marcasite LiO2 by DFT-r2SCAN -> NN O–O separation 1.32 Å, nearest-neighbour Li–O distance 2.04 Å
LiBa2GaS4 (P21/m) by r²SCAN+rVV10 -> nearest-neighbour Ga–S distance 2.27 Å, nearest-neighbour Li–S distance 2.37 Å, nearest-neighbour Ba–S distance 3.15 Å
SrMo(BO3)2 (R-3) by r²SCAN+U -> nearest-neighbour B–O distance 1.38 Å, nearest-neighbour Mo–O distance 2.04 Å, nearest-neighbour Sr–O distance 2.53 Å
double perovskite Cs2NaSmCl6 by r²SCAN+rVV10 -> nearest-neighbour Sm–Cl distance 2.67 Å, nearest-neighbour Na–Cl distance 2.70 Å, nearest-neighbour Cs–Cl distance 3.80 Å
ZnIn2TeSe3 (P1) by r²SCAN+rVV10 -> nearest-neighbour Zn–Se distance 2.47 Å, nearest-neighbour In–Se distance 2.60 Å, nearest-neighbour Zn–Te distance 2.64 Å
CuHg2GaSe4 (I-42m) by r²SCAN+rVV10 -> nearest-neighbour Cu–Se distance 2.41 Å, nearest-neighbour Ga–Se distance 2.43 Å, nearest-neighbour Hg–Se distance 2.65 Å
ZnCoP2O7 (P2_1/c) by r²SCAN+U -> nearest-neighbour P–O distance 1.50 Å, nearest-neighbour Zn–O distance 1.95 Å, nearest-neighbour Co–O distance 2.06 Å
GdZnAsO (P4/nmm) by DFT-r2SCAN -> nearest-neighbour Gd–O distance 2.28 Å, nearest-neighbour Zn–As distance 2.54 Å
Cd2OTe (I-42d) by DFT-r2SCAN -> nearest-neighbour Cd–O distance 2.22 Å, nearest-neighbour Cd–Te distance 2.84 Å
heazlewoodite-type Ni3Se2 by DFT-r2SCAN -> nearest-neighbour Ni–Se distance 2.36 Å
ZnBeO2 (I-42d) by DFT-r2SCAN -> nearest-neighbour Be–O distance 1.66 Å, nearest-neighbour Zn–O distance 1.97 Å
NiAs-type AlAs (P6_3/mmc) by DFT-r2SCAN -> nearest-neighbour Al–As distance 2.63 Å